Calculated properties

InB₃Sb₂As₂ (space group Amm2, No. 38), (001) biaxial strain, ε = -4.5% by DFT-HSE06 (remark: without LO-TO splitting) => top zone-centre optical mode 657 cm^-1
TaVGe2Si2 (space group Amm2) by PET-MAD-S 1.6 (machine-learned potential) => E_form -0.18 eV per atom
LaCuAgGe₂ (space group I-4m2, No. 119) by PET-OMat-S (machine-learned potential) => volume per atom 19.8 Å^3/atom
LaAgCu4 (space group F-43m) by DFT-PBEsol => volume per atom 15.5 Å^3/atom
Pb₃ZnSe₂Te₂ (space group R3m, No. 160) by DFT-PBEsol (remark: doubtful: the cell is unstable against strain in DFT) => stiffness matrix element C11 -410.4 GPa, stiffness matrix element C12 508.1 GPa, stiffness matrix element C13 27.97 GPa, stiffness matrix element C33 52.86 GPa, stiffness matrix element C44 -476.0 GPa
Be₂SnSiP₄ (space group I-4, No. 82), (001) biaxial strain, ε = +3% by vdW-DF3-opt1 => E(ε) − E(0) 14.67 meV atom⁻¹, average of the two in-plane principal stresses (tension taken as positive) 4.197 GPa
tin triphosphide (space group Pmm2, No. 25) by HSEsol (remark: doubtful) => mean carrier speed at the Fermi energy 9.053 10⁵ m/s
Ga₂AlNAs₂ (space group P3m1, No. 156) by DFT-PBEsol => mean density of states in a window of roughly ±0.2 eV centred on EF 0.098 states/eV per atom, isotropic shear modulus μ (Hill approximation) 36.34 GPa, VRH Young's modulus 95.09 GPa, stiffness matrix element C11 124.0 GPa, stiffness matrix element C12 62.15 GPa, stiffness matrix element C13 48.49 GPa
TlSiTe₃ (space group C2/m, No. 12) by r2SCAN+rVV10 => mean density of states in a window of roughly ±0.2 eV centred on EF 0.290 states/eV per atom
PtPd2 (space group Cmcm), on the lattice of PtNi2 by rev-vdW-DF2 => mean density of states in a window of roughly ±0.2 eV centred on EF 1.462 states/eV per atom
Ti₃Cu (space group Pm-3n, No. 223) by MACE-MPA-0 (machine-learned potential) => isotropic shear modulus μ (Hill approximation) 54.17 GPa, VRH Young's modulus 140.3 GPa, stiffness matrix element C11 177.9 GPa, stiffness matrix element C12 82.09 GPa, stiffness matrix element C44 58.80 GPa, ν (Hill average) 0.295
Ti2InAl (space group I-4m2) by MACE-MPA-0 (machine-learned potential) => E_form -0.22 eV per atom
Cd₂GeSiSb₄ (space group I-4, No. 82) by HSE03+SOC => calculated band-gap energy 0.15 eV
Ti3Pt (space group Pm-3n), +1.5% shear strain between [001] and [110] by DFT-PBEsol (remark: without LO-TO splitting) => top zone-centre optical mode 312 cm^-1
YBiO₄ (space group C2/c, No. 15) by DFT-PBEsol => transverse sound velocity vt of the polycrystalline aggregate 2.770 km/s, Debye temperature (elastic) 391.9 K
carborundum (space group P4₂/mnm, No. 136) by r2SCANh => calculated band-gap energy 3.03 eV [measured: SiC (phase not stated): band gap 3.26 eV]
RbPN2 (space group Fd-3m) by DFT-PBEsol => isotropic shear modulus μ (Hill approximation) 115.2 GPa, VRH Young's modulus 283.6 GPa, stiffness matrix element C11 266.4 GPa, stiffness matrix element C12 129.7 GPa, stiffness matrix element C44 163.5 GPa
SrHgF4 (space group P4/mmm) by HSE06+BSE => Eb^exc of the direct-exciton ground state 1.384 eV, reflectance at 589 nm 7.052 %, RI at 589 nm 1.723
BeCd₃Te₃S (space group Cm, No. 8) by DFT-r2SCAN => effective mass of electrons 0.14 m₀
TiNbSi₄C₆ (space group Pmm2, No. 25) by HISS (remark: without LO-TO splitting) => top zone-centre optical mode 925 cm^-1
L12 MnNi₃ (space group Pm-3m, No. 221), (001) biaxial strain, ε = -0.8% by DFT (LDA) => mean density of states in a window of roughly ±0.2 eV centred on EF 1.342 states/eV per atom, mean carrier speed at the Fermi energy 2.095 10⁵ m/s, near-EF spin polarization 19.88 %, largest single-site spin moment (m_max) 2.874 μB [measured: unstrained MnNi3 (Pm-3m): ordered moment 3.18 μB (for Mn, ordered alloy, average Mn moment)]
Hf₂SiO (space group P6₃/mmc, No. 194), (0001) biaxial strain, ε = +1.5% by DFT-r2SCAN (remark: without LO-TO splitting) => top zone-centre optical mode 444 cm^-1
AlBiS₂ (space group P2/c, No. 13) by DFT-r2SCAN => volume per atom 22.0 Å^3/atom
Cd₄Zn₂SeS₃Te₂ (space group C2, No. 5) by PET-OMAD-S+D3(BJ) (machine-learned potential) => transverse sound velocity vt of the polycrystalline aggregate 1.126 km/s, Debye temperature (elastic) 130.1 K